Calculated properties

vitreous GeS₂, reaction S-S + CH3OH → S-OCH3 + H-S of one molecule with one S-S bond, at one 2.05 Å bond picked as typical, with the attacked S bonded to 1 S and 1 Ge, and the leaving S to 1 S and 1 Ge at an angle of 101° to the bond, in the product | r2SCAN+rVV10 (remark: a learned potential made the glass) | partial charge of the attacked sulfur from Bader analysis: 0.27 e | partial charge (Bader) on the leaving S: -0.32 e | Bader charge of the molecule-derived O: -1.10 e | partial charge (Bader) on the transferred H: 0.03 e